First-principles data

orthorhombic tin triphosphide (space group Pmm2, #25)
functional: LDA
remark: without LO-TO splitting
highest zone-center phonon frequency: 337 cm-1

tetragonal zinc carbodiimide (space group I-42d, #122)
functional: r²SCAN
remark: without LO-TO splitting
highest zone-center phonon frequency: 2109 cm-1

cubic LuAl (space group Pm-3m, #221), ε = +1.6% along [001], all other strain components zero
functional: optB86b-vdW
remark: without LO-TO splitting
highest zone-center phonon frequency: 228 cm-1

tetragonal TiMoN (space group P4/mmm, #123)
functional: GGA-PBEsol
remark: without LO-TO splitting
highest zone-center phonon frequency: 625 cm-1